Computed values

According to r²SCAN on HSE06 geometries, Cr substituting for Ti in anatase (titanium(IV) oxide) (net charge +1, electron spin 1/2, roughly Cs local symmetry) has a summed spin population Σρ(Cr) of 1.10 electrons, a summed spin population Σρ(O) of -0.14 electrons and a summed spin population Σρ(Ti) of 0.04 electrons.
According to PBEsol on HSE06 geometries, Cr substituting for Ge in argutite (germanium(IV) oxide) (q = 0, S = 1, near-D2h (mmm) point group) has a summed spin population Σρ(Cr) of 1.90 electrons, a summed spin population Σρ(Ge) of 0.05 electrons and a summed spin population Σρ(O) of 0.06 electrons.